{"formula": "diamond (carbon)", "case": "complex formed by a substitutional Be atom and a substitutional Sn atom, charge -1, spin 1/2, about C3v symmetry, nucleus: C with 4 C at 1.52 to 1.57 Å and 1 Be at 2.06 Å, 2.06 Å from the atom with the most spin, mean of 3 alike", "xc": "PBEsol on HSE06 geometries", "¹³C isotropic hyperfine parameter a_iso [MHz]": 21.6, "¹³C anisotropic hyperfine parameter b (A∥ = a + 2b) [MHz]": 1.74, "atomic spin population (Voronoi partitioning) [electrons]": 0.023}
{"formula": "4H-silicon carbide", "sg": "P63mc", "case": "Be on the Si site, 4H polytype, charge -1, spin 1/2, on the hexagonal site of Si, about Cs symmetry, nucleus: C with 4 Si at 1.88 to 1.90 Å, 2.95 Å from the atom with the most spin", "xc": "DD-PBE0 on HSE06 geometries", "¹³C isotropic hyperfine parameter a_iso [MHz]": 10.2, "¹³C anisotropic hyperfine parameter b (A∥ = a + 2b) [MHz]": 4.36, "atomic spin population (Voronoi partitioning) [electrons]": 0.039}